Calculated properties

Compound  Space group  Functional  Result
orthorhombic SrGdAuTe3  Cmcm  r2SCAN+rVV10  absolute value of the spin moment μS at the Gd site (SOC included) 7.00 μ_B
rhombohedral Sr2Pt6BSb  R-3m  r2SCAN  plasma frequency ωp 3.50 eV; Fermi-surface rms average of vF 5.89 ×10⁵ m/s; product of electrical resistivity ρ and carrier mean free path λ 24.9 ×10⁻¹⁶ Ω m²; min. plasma freq. 3.27 eV; largest intraband plasma frequency 3.91 eV; electrical resistivity times electron mean free path (ρ·λ) for transport along the best axis 19.7 ×10⁻¹⁶ Ω m²